First-principles data

clean Co(0001), Co atom (in C11H10Co2O5; bonded to 5 C, and to 2 Co of the surface) of the adsorbed product of the step CCTBA → CO* + C11H10Co2O5* (CCTBA dissociates at its Co-C bond), coverage 1.19 per nm² / RPBE ΔSCF on r2SCAN+rVV10 geometries (remark: its lab check passed, but had no case like this; its calibration, in a metal, may not carry over; the product may have lower forms; less sure for a transition metal in a compound) / BE(Co 2p3/2) relative to the Fermi edge with single-line experimental calibration: 779.11 eV